Crystal	Symmetry	System	Theory	Surface formation energy [J/m²]
orthorhombic Ni3Sb	-	(010) surface plane, a half-occupied layer of NiSb termination above 2 Ni	r2SCAN	1.56
orthorhombic Ru2Si3 (diruthenium trisilicide)	No. 60	(010) surface plane, Ru termination above 2 Si and Ru	r2SCAN	2.62
Hf2NbIn	P4/mmm	(101) surface, ending in half a plane of Nb over Hf	r2SCAN	1.97
cubic MnRu	No. 221	(110) surface plane, MnRu termination above MnRu	r2SCAN	2.46
triclinic Sr3Ge2B6O16	No. 2	(011) surface plane, O termination above SrO	r2SCAN	0.71
orthorhombic CuC2N3 (copper(I) dicyanamide)	No. 63	(100) surface plane, CuC2N3 termination above CuC2N3	r²SCAN+rVV10	0.19
monoclinic MgGa2TeO6	No. 15	(11-1) surface plane, GaO termination above MgO	r2SCAN	0.97
orthorhombic MnRu6Si5	No. 65	(001) surface plane, a half-occupied layer of Si termination above 3 Ru	r2SCAN	2.19
tetragonal FeHfSbO6	No. 102	(110) surface plane, 3 O termination above Fe2Hf2Sb2O6	r²SCAN+U	1.22
In2(C2O4)(SeO3)2·4H2O	P-1	(010) surface, ending in H over O	r²SCAN+rVV10	0.17
IrIn3	Pnma	(010) surface, ending in In over IrIn	r2SCAN	0.94
orthorhombic Tl2TiO3	No. 62	(100) surface plane, O termination above TlO	r2SCAN	0.32
chalcopyrite zinc silicon nitride	-	(101) surface plane, a half-occupied layer of N termination above Zn	r2SCAN	2.90
cubic Y4Si3	No. 220	(100) surface plane, a half-occupied layer of Si termination above 2 Y	r2SCAN	1.41
monoclinic Sr2Ag2Sn	No. 15	(110) surface plane, a half-occupied layer of Sr termination above Ag	r2SCAN	0.72
orthorhombic LiSrBS3	No. 62	(001) surface plane, 3 S termination above SrB	r2SCAN	0.34
orthorhombic Ca2B2O5 (dicalcium diborate)	No. 19	(100) surface plane, CaO (out of Ca2BO4) termination above CaBO3 (out of Ca2BO4) and B	r2SCAN	0.81
monoclinic AgPd(SO4)2	No. 12	(101) surface plane, 4 O termination above S	r2SCAN	0.28
C49 titanium digermanide	-	(010) surface plane, Ge termination above Ti	r2SCAN	1.25
PdAu4In2	Cmmm	(010) surface, ending in half a plane of PdIn2 over 4 Au	r2SCAN	0.86
tetragonal Y3Au2In	No. 123	(100) surface plane, a half-occupied layer of Au2In termination above 3 Y	r2SCAN	1.29
K6ZnBi5	Pmmn	(011) surface, ending in KBi over K	r²SCAN+rVV10	0.31
orthorhombic Ba3(CO3)Cl4	No. 62	(001) surface plane, Cl termination above Ba	r2SCAN	0.36
rhombohedral Zr2Co3Ir	No. 166	(10-11) surface plane, a half-occupied layer of Co termination above Zr	r2SCAN	2.49
L10 FeNi	P4/mmm	(100) surface, ending in half a plane of Ni over Fe	r2SCAN	2.67
6-manganese tetraphosphide	No. 2	(001) surface plane, P termination above P and Mn	r2SCAN	1.06
cubic CaAu3Ga	No. 205	(111) surface plane, 3 Au termination above 3 Ca	r2SCAN	0.94
FeCl2·2H2O	C2/m	(010) surface, ending in 2 H over O and FeCl2	r²SCAN+U+rVV10	0.37
Sc6GeTe3Se2	C2/m	(010) surface, ending in Sc2TeSe over Sc2GeTe	r2SCAN	0.79
orthorhombic BaTeF6	No. 43	(110) surface plane, 2 F (out of 3 F) termination above a half-occupied layer of F, a half-occupied layer of Te, BaF, F, F, a half-occupied layer of F, F (out of 3 F) and 2 F	r2SCAN	0.34
cubic LaY3O6	No. 206	(111) surface plane, 3 O termination above 6 O	r2SCAN	0.93
orthorhombic ordered Ga0.2Al0.8Sb	No. 44	(110) surface plane, a half-occupied layer of Ga termination above Sb	r²SCAN+rVV10	0.88